DFT results

At the B3LYP-D4/C-PCM with no outer waters level, aqueous-phase [Bi(H2PO4)(H2O)7]2+ (square antiprismatic, singlet, ligand bound by 1 phosphoryl O, protonated at phosphoryl O ×2; ligand, in any protonation state: phosphate) shows a bond length from Bi to the ligand's phosphoryl O of 2.355 Å, a min. Bi–water bond length of 2.507 Å and a greatest bismuth–oxygen bond length to an aqua ligand of 2.576 Å.